compound	symmetry	case	functional	remark	result	expt.
rhombohedral gold oxychloride (AuOCl)	R-3	temperature: 600, bands: hse06, doping: 21	r²SCAN's bands fitted to HSE06's (with spin-orbit coupling)	-	HSE06+SOC band gap of the bands used (negative for band overlap) 2.50 eV	-
chalcopyrite magnesium germanium phosphide	-	-	r2SCAN	-	D_calc 2.99 g/cm3; ΔE vs. competing phases 4 meV per atom; E_coh 3.49 eV atom⁻¹	MgGeP2 (sphalerite, F-43m): density 2.92 g/cm³ (298 K, X-ray)
orthorhombic ZnLi₄P₂	I2₁2₁2₁	-	r²SCAN+rVV10	-	direction-averaged CLTE at 300 K (full QHA with r2SCAN) 26.7 ppm/°C; absolute ratio of negative- to positive-Grüneisen mode contributions to thermal expansion at 300 K, calculated with r²SCAN 0.00 %; product of the modulus of elasticity E and the squared mean coefficient of linear thermal expansion at 300 K from r2SCAN with van der Waals corrections 61.6 J/(m³ K²)	-
monoclinic IrRhLa₂O₆(310) surface	C2/m	-	r2SCAN	-	ionisation energy 2.63 eV	-
orthorhombic ScHgCsSe₃	Cmcm	-	HSEsol	-	formation energy -1.31 eV atom⁻¹	-
trigonal V₂Ta₂Mg₂O₉	P-3c1	-	r2SCAN	-	calculated band gap E_g 1.37 eV	-
rhombohedral cuprous chromite (CuCrO₂)	R-3m	temperature: 300	Boltzmann equation in r²SCAN+U	-	average phonon linewidth-to-frequency ratio at 300 K from the Boltzmann transport equation with r2SCAN+U 0.92 %; wave-like tunneling fraction of the lattice thermal conductivity at 300 K from the Boltzmann transport equation with r2SCAN+U 0.22 %	-
K2Cu3(SeO3)4	P-1	-	r²SCAN+U	-	mean atomic volume 14.7 Å³ per atom	-
rhombohedral Ga₂YLaO₆	R3	-	r²SCAN, for one domain at 0 K	-	magnitude of the longitudinal piezoelectric coefficient d_33 along c 15.7 pC/N	-
CaBeO2	P3121	(11-21) surface	r2SCAN	-	γ_surf 1.43 J m⁻²	-
rhombohedral Fe₁₅V₄Ti₄Si₉	R3m	-	r2SCAN	-	G-modulus 160 GPa; E 398 GPa	-
tetragonal Pd₂NiTi(221) surface	P4/mmm	no spin	r2SCAN	-	vacuum work function 4.40 eV	-
tetragonal Zn₅Nd₂Ge₃	P4mm	-	r2SCAN	4f moments left out	net magnetization 0.00 μB per atom	-
monoclinic W₄B₃	C2/m	-	r2SCAN	-	mean atomic volume 11.5 Å³ per atom	-
orthorhombic Bi₅Y₆Te₇	Pmm2	-	r²SCAN+rVV10	-	largest principal plasma frequency 5.94 eV; plasma frequency spread Δω_p (max − min) 5.15 eV	-
trigonal CaSi₈C₈	P-3m1	temperature: 300	Boltzmann equation in PET-MAD, on a structure that the potential relaxed and DFT didn't	-	average κ_L at 300 K (MLIP, BTE) 103.85 W/(m·K); lattice contribution to the thermal conductivity at 300 K, maximum over all directions (Boltzmann transport, machine-learnt potential) 130.44 W/(m·K); LTC in the most thermally resistive direction at 300 K from the phonon Boltzmann equation with MLIP force constants 50.67 W/(m·K); ratio of largest to smallest principal lattice thermal conductivity at 300 K from the phonon Boltzmann equation with a machine-learnt potential 2.57; average isotopically pure lattice thermal conductivity at 300 K (BTE, machine-learning potential) 114.91 W/(m·K); mean relative phonon linewidth at 300 K (BTE, machine-learning potential) 0.26 %	-
orthorhombic bismuth metasilicate	Cmc2₁	-	r²SCAN+rVV10	-	D_calc 7.97 g/cm3; ΔE vs. competing phases 2 meV per atom; E_coh 5.07 eV atom⁻¹	-
rhombohedral Zn₃Ge₂Te₅	R3m	-	r²SCAN with independent particles and HSE06's gap, where absorption reaches 1 per μm	by direct transitions alone, 0.03 eV above the indirect gap	E(α = 1 μm⁻¹) 1.61 eV	-
rhombohedral magnesium telluride (MgTe)	R-3m	temperature: 300	Boltzmann equation in r²SCAN+rVV10	-	average κ_L at 300 K (BTE, r2SCAN) 2.38 W/(m·K); κ_lat along the lowest-conductivity axis (T = 300 K, BTE, r²SCAN) 2.31 W/(m·K); max/min LTC anisotropy at 300 K (DFT-r2SCAN + BTE) 1.09; average relative linewidth ⟨Γ/ω⟩ at 300 K from the r2SCAN phonon Boltzmann equation 4.96 %; off-diagonal fraction κ_OD/κ_L at 300 K (BTE, r2SCAN) 11.80 %	-
ScHfN2	R-3m	pair: Hf Sc	a learned potential, in random cells that it relaxed and DFT didn't	-	ordering energy from a machine-learning potential, with cells relaxed by the potential rather than by DFT 0.0 meV per atom	-
orthorhombic WLaB₄(110) surface	Cmmm	-	r2SCAN	-	γ_surf 2.06 J m⁻²	-
trigonal ScCa₂N₂	P-3m1	-	r2SCAN	-	bulk modulus K 62 GPa	-
tetragonal GaTlP₂	I-42d	-	HSE06	-	net magnetization 0.00 μB per atom	-
LiMg2N2	P-3m1	-	r2SCAN	-	mean atomic volume 10.5 Å³ per atom	-